NaTaO3 (R-3) by MACE-MPA-0+D3(BJ) (machine-learned potential) -> elastic stiffness constant C44 31.25 GPa, Poisson's ratio (Hill) 0.275, speed of sound (longitudinal, polycrystalline) 4.720 km/s, polycrystalline transverse sound velocity 2.632 km/s, Debye temperature from elastic wave velocities 371.4 K
rhombohedral ZrTaC2 (R-3m), neutral Ta antisite on the Zr site (Ta_Zr), supercell size: 28 atoms by r2SCAN -> density of states within about 0.4 eV of the Fermi energy 0.270 states/eV per atom
trigonal cesium aluminum molybdate (CsAlMo2O8) (P-3m1) by PBEsol -> calculated largest energy gap near the Fermi level 3.946 eV, calculated energy of the lowest unoccupied state relative to the highest occupied state 3.946 eV
cubic ZrSc7N8 (Fm-3m) by MACE-MPA-0 (machine-learned potential) -> compression modulus 202 GPa
tetragonal tungsten digermanide (WGe2) (I4/mmm), (001) slab, film thickness 4.1 Å by PBEsol -> calculated VBM–CBM gap 0.00 eV
(11-20) rhombohedral ordered Mg0.5Zn0.5O surface (R-3m), film thickness 7.5 Å by HSE06@PBE -> calculated VBM–CBM gap 2.62 eV [experiment: Mg0.5Zn0.5O (alloy): band gap = 4.5 eV (film, metastable solid solution)]
(100) tetragonal ordered Sc0.75Ga0.25N surface (I4/mmm), film thickness 9.0 Å by LDA (remark: doubtful: it includes the strain energy of another functional's geometry) -> surface energy 1.37 J/m²
CrSe2, sheet by r2SCAN -> density of states within about 0.4 eV of the Fermi energy 0.568 states/eV per atom, near-EF spin polarization 69.71 %, maximum local spin moment 2.610 μ_B
orthorhombic Li2MnCl4 (Fmmm), neutral Li antisite on the Mn site (Li_Mn), supercell size: 28 atoms by PBE -> mean outward displacement of first-shell atoms from the defect site 0.057 Å, largest displacement magnitude among host-lattice atoms 0.127 Å
(11-20) trigonal ordered CdS0.75Se0.25 surface (P3m1), film thickness 10.6 Å by HSE06@PBE -> calculated Eg (direct) 2.336 eV
orthorhombic CoNi3Si8 (Cmmm), Au substitutional on Ni (Au_Ni) (site 1 of 2), 1 of 6 replaced by SevenNet-0 (machine-learned potential) -> substitution energy 1.75 eV
BeGePAs (R3m), neutral Be-on-Ge antisite, 28-atom cell, from the pure elements by LDA (remark: doubtful: it includes the strain energy of another functional's geometry) -> E_form 0.25 eV
(11-20) trigonal SrMg2N2 surface (P-3m1), film thickness 3.6 Å by PBE0@PBE -> calculated Eg (direct) 2.116 eV
CuAuSn, (001) surface slab, with a thickness of about 13 Å by PBEsol -> density of states within about 0.2 eV of the Fermi energy 0.339 states/eV per atom
(11-20) hexagonal NbVN2 surface (P-6m2), film thickness 5.7 Å by PBEsol -> work function φ 3.92 eV
arsenic triselenide (As2Se3), two-dimensional structure by HSE06 -> calculated largest energy gap near the Fermi level 1.160 eV, calculated energy of the lowest unoccupied state relative to the highest occupied state 1.160 eV
tetragonal CdAlGaS4 (I-4) by PW91 -> harmonic mean of the directional hole effective masses 0.505 mₑ
monoclinic GeSi2N4 (Pm), O substitutional on N (O_N) (site 4 of 8), 1 of 16 replaced by PBEsol -> lattice parameter a 7.764 Å, unit-cell parameter b 2.991 Å, c-axis lattice parameter 7.786 Å, ⟨d⟩ from the doped site to its 3 NNs 1.830 Å, ΔV/V (per-atom volumes) 1.372 %
HAl5O8 (P63mc), Sn substituting for Al (site 2 of 3), 1 in 10 by HSE06 (remark: doubtful) -> total spin moment per cell 0.500 μ_B, maximum local spin moment 0.223 μ_B
rhombohedral SnBiSbTe4 (R3m), two-dimensional structure, 1-layer-thick film by PET-OMat-S (machine-learned potential) (remark: doubtful: it includes the strain energy of another functional's geometry) -> formation energy per atom -0.21 eV atom⁻¹
SnSi2O6 (C2) by PBE -> mean atomic volume 14.9 Å^3/atom
Ge2SeS3 (C2) by r2SCAN+D3(BJ) (remark: doubtful: it includes the strain energy of another functional's geometry) -> mixing energy relative to GeSe2 and GeS2 in the I-42d structure 3.612 meV/atom
(110) NaCl-type potassium hydride surface, film thickness 7.9 Å by HSE06 -> E_vac − E_VBM 4.11 eV
rutile magnesium fluoride (P42/mnm), In substitutional on Mg (In_Mg), 1 of 8 replaced by PBEsol (remark: doubtful: the moment doesn't fit the electron count, so bands are partly filled on this k-mesh) -> total spin moment per cell 0.624 μ_B, maximum local spin moment 0.279 μ_B